DFT results

Crystal, Space group, System, Functional, Result
hexagonal Pd2SbZr, P6_3/mmc, "(10-10) slab, 11.5 Å thick film", DFT (r2SCAN), mean distance to the nearest neighbour 2.677 Å; distance between the film's outermost nuclei 9.875 Å; shortest distance between two atoms 2.573 Å
trigonal CdCl6CsSc, P312, "(11-20) slab, 10.0 Å thick film", hybrid DFT (HSE06), mean distance to the nearest neighbour 2.546 Å; distance between the film's outermost nuclei 9.776 Å; shortest distance between two atoms 2.306 Å
damiaoite (In2Pt), -, "(311) slab, 5.8 Å thick film", DFT (r2SCAN), mean distance to the nearest neighbour 2.673 Å; distance between the film's outermost nuclei 4.684 Å; shortest distance between two atoms 2.625 Å
CoFe, Pm-3m, "(110) surface, 4.0 Å film", DFT-PBEsol, mean distance to the nearest neighbour 2.332 Å; distance between the film's outermost nuclei 1.977 Å; shortest distance between two atoms 2.332 Å
hexagonal Ge2Rh3Zr, P6_3/mmc, "(10-10) slab, 11.0 Å thick film", DFT (r2SCAN), mean distance to the nearest neighbour 2.531 Å; distance between the film's outermost nuclei 9.717 Å; shortest distance between two atoms 2.374 Å
rhombohedral AuCu2Sn3, R-3, "(11-20) slab, 3.6 Å thick film", DFT (r2SCAN), mean distance to the nearest neighbour 2.593 Å; distance between the film's outermost nuclei 2.302 Å; shortest distance between two atoms 2.547 Å
Ca2Rh, I4/mcm, "(101) surface, 6.9 Å film", DFT (r2SCAN), mean distance to the nearest neighbour 2.815 Å; distance between the film's outermost nuclei 5.477 Å; shortest distance between two atoms 2.715 Å
CuFeSb, -, "(100) slab, thickness ≈ 8 Å, Au substituted for the outermost Cu", DFT-PBEsol, mean distance to the nearest neighbour 2.551 Å; height between the outermost atoms 6.587 Å; distance from a replaced site to the nearest atom of the rest of the film 2.698 Å
LaPd2Ga, P63/mmc, "(10-10) surface, 11.4 Å film", DFT (r2SCAN), mean distance to the nearest neighbour 2.692 Å; distance between the film's outermost nuclei 9.952 Å; shortest distance between two atoms 2.556 Å
orthorhombic Mg2Pd3Pt, Cmmm, "(010) slab, 6.1 Å thick film", DFT (r2SCAN), mean distance to the nearest neighbour 2.730 Å; distance between the film's outermost nuclei 3.942 Å; shortest distance between two atoms 2.730 Å
tetragonal Ag4Se5Sn, I4/m, "(001) slab, 10.9 Å thick film", DFT (r2SCAN), mean distance to the nearest neighbour 2.652 Å; distance between the film's outermost nuclei 8.396 Å; shortest distance between two atoms 2.606 Å
tetragonal Ga2HfZr, I4_1md, "(110) slab, 4.1 Å thick film", DFT-PBEsol, mean distance to the nearest neighbour 2.719 Å; distance between the film's outermost nuclei 3.123 Å; shortest distance between two atoms 2.616 Å
Mg2Cd2Se3Te, R3m, "(11-20) surface, 10.8 Å film", hybrid DFT (HSE06), mean distance to the nearest neighbour 2.595 Å; distance between the film's outermost nuclei 9.738 Å; shortest distance between two atoms 2.511 Å
tetragonal AuCuIn4, P4/mmm, "(101) slab, 3.7 Å thick film", DFT (r2SCAN), mean distance to the nearest neighbour 2.685 Å; distance between the film's outermost nuclei 1.534 Å; shortest distance between two atoms 2.651 Å
ZnTe, P42/mnm, "(100) surface, 18.5 Å film", hybrid DFT (HSE06), mean distance to the nearest neighbour 2.620 Å; distance between the film's outermost nuclei 16.28 Å; shortest distance between two atoms 2.548 Å
HgO2Sr, -, "(11-20) slab, thickness ≈ 12 Å, Mg substituted for the outermost Hg", DFT-PBEsol, mean distance to the nearest neighbour 2.051 Å; height between the outermost atoms 9.236 Å; distance from a replaced site to the nearest atom of the rest of the film 1.825 Å
CdS, R3m, "(11-20) surface, 6.2 Å film", hybrid DFT (HSE06), mean distance to the nearest neighbour 2.481 Å; distance between the film's outermost nuclei 4.405 Å; shortest distance between two atoms 2.447 Å
MgZn2Al2, I4/mmm, "(100) surface, 11.6 Å film", DFT (r2SCAN), mean distance to the nearest neighbour 2.568 Å; distance between the film's outermost nuclei 9.683 Å; shortest distance between two atoms 2.389 Å
monoclinic potassium hexabromoosmate (K2OsBr6), C2/m, "(110) slab, 5.9 Å thick film", hybrid DFT (HSE06), mean distance to the nearest neighbour 2.682 Å; distance between the film's outermost nuclei 2.992 Å; shortest distance between two atoms 2.475 Å
Hf5TiRh4, P4/mmm, "(101) surface, 9.6 Å film", DFT (r2SCAN), mean distance to the nearest neighbour 2.721 Å; distance between the film's outermost nuclei 8.700 Å; shortest distance between two atoms 2.615 Å
GaAlSeS, P3m1, "sheet, 1 layer", HSE06+D3, mean distance to the nearest neighbour 2.386 Å; height between the outermost atoms 4.686 Å; lattice constant a 3.665 Å
hexagonal C2GaGeTa4, P-6m2, "(11-20) slab, 6.3 Å thick film", DFT (r2SCAN), mean distance to the nearest neighbour 2.238 Å; distance between the film's outermost nuclei 5.245 Å; shortest distance between two atoms 2.057 Å
TiWO3, C2/m, "(100) surface, 10.4 Å film", DFT (r2SCAN), mean distance to the nearest neighbour 1.973 Å; distance between the film's outermost nuclei 10.11 Å; shortest distance between two atoms 1.788 Å
orthorhombic HfMo6Ta5, Immm, "(001) slab, 6.8 Å thick film", DFT (r2SCAN), mean distance to the nearest neighbour 2.762 Å; distance between the film's outermost nuclei 4.613 Å; shortest distance between two atoms 2.731 Å